Calculations on an In atom occupying a Si lattice site in 4H-CSi (4H polytype, charge 0, spin 1/2, on the hexagonal site of Si, about C1 symmetry, nucleus: Si with 4 C at 1.86 to 1.90 Å, 1.86 Å from the atom with the most spin) with r²SCAN on HSE06 geometries yield a site spin magnetisation (Voronoi-cell integration) of 0.007 electrons.
Calculations on C on O's site next to interstitial F in monoclinic HfO2 (P21/c) (charge 0, spin 1/2, on the O site with 3 Hf at a mean 2.08 Å, about C1 symmetry, nucleus: F with 3 Hf at 2.17 to 2.45 Å and 1 O at 2.48 Å, part of the defect, 2.53 Å from the atom with the most spin) with r²SCAN on HSE06 geometries (remark: a lower, rearranged state exists) yield a site spin magnetisation (Voronoi-cell integration) of 0.027 electrons.
With DD-PBE0 on HSE06 geometries, we obtain for B on Si's site next to Ge on Si's site in α-quartz SiO2 (P3221) (charge 0, spin 1/2, about C1 symmetry, nucleus: Si with 4 O at 1.61 to 1.62 Å, 3.92 Å from the atom with the most spin) a site spin magnetisation (Voronoi-cell integration) of 0.000 electrons.
With r²SCAN on HSE06 geometries, we obtain for Nb on Si's site in diamond cubic Si (Fd-3m) (charge 0, spin 1/2, about D2d symmetry, nucleus: Si with 4 Si at 2.35 to 2.36 Å, 7.7 Å from the atom with the most spin, mean of 8 alike) a site spin magnetisation (Voronoi-cell integration) of 0.001 electrons.